Calculated properties

wurtzite AlN in P63mc, Si on Al's site next to a vacancy of N, charge -3, spin 1/2, about Cs symmetry, nucleus: N with 3 Al at 1.80 to 1.82 Å, 2.66 Å from the atom with the most spin, mean of 2 alike
functional: HSE
remark: the sign means little, as η is near 1
¹⁴N nuclear quadrupole coupling constant: 0.24 MHz
quadrupolar asymmetry parameter η_Q: 0.98

wurtzite GaN in P63mc, Cd on Ga's site next to F on N's site, charge 0, spin 1/2, about C1 symmetry, nucleus: N with 4 Ga at 1.93 to 1.95 Å, 1.94 Å from the atom with the most spin, the higher in isotropic coupling's size of 2 such
functional: r2SCAN on HSE06 geometries
remark: this charge is never the stable one
¹⁴N nuclear quadrupole coupling constant: -0.19 MHz
Voronoi spin population of the atom: 0.078 electrons

c-boron nitride, Si(B)-V(N), charge 0, spin 1, about C3v symmetry, nucleus: N with 4 B at 1.56 to 1.58 Å, 3.39 Å from the atom with the most spin, mean of 3 alike
functional: r2SCAN on HSE06 geometries
remark: the sign means little, as η is near 1
¹⁴N nuclear quadrupole coupling constant: 0.30 MHz

β-Si3N4 in P63/m, Pd on Si's site, charge 0, spin 1, about C1 symmetry, nucleus: N with 2 Si at 1.69 Å and 1 Pd at 1.95 Å, 1.95 Å from the atom with the most spin
functional: HSE
remark: the ground state is unsure; the sign means little, as η is near 1
¹⁴N nuclear quadrupole coupling constant: -2.15 MHz
quadrupolar asymmetry parameter η_Q: 0.97